DFT results

compound, case, theory, remark, total ionization cross section at an incident electron energy of 10 eV [Å²], total ionization cross section at an incident electron energy of 12 eV [Å²], total ionization cross section at an incident electron energy of 15 eV [Å²], total ionization cross section at an incident electron energy of 20 eV [Å²], total ionization cross section at an incident electron energy of 30 eV [Å²], total ionization cross section at an incident electron energy of 50 eV [Å²]
gaseous Se(tBu)Cl, name: (tert-butyl)chloroselenium, binary-encounter-Bethe (BEB) theory on Hartree-Fock orbitals with an ωB97M-V threshold, not checked against measurements, 0.388, 1.01, 2.63, 6.58, 12.2, 16.8
gaseous PdMe2, name: dimethylpalladium, binary-encounter-Bethe (BEB) theory on Hartree-Fock orbitals with an ωB97M-V threshold, not checked against measurements; Hartree-Fock's electronic state may differ from DFT's, 0.326, 0.765, 2.09, 4.80, 8.43, 11.4
gaseous P(SH), name: (sulfanyl)phosphorus, binary-encounter-Bethe (BEB) theory on Hartree-Fock orbitals with an ωB97M-V threshold, not checked against measurements; a ground state's spin is unsure, 0.240, 0.776, 2.02, 3.94, 6.25, 7.67
gaseous GaHBr, name: bromohydridogallium, binary-encounter-Bethe (BEB) theory on Hartree-Fock orbitals with an ωB97M-V threshold, not checked against measurements, 0.198, 0.640, 1.99, 3.98, 6.20, 7.63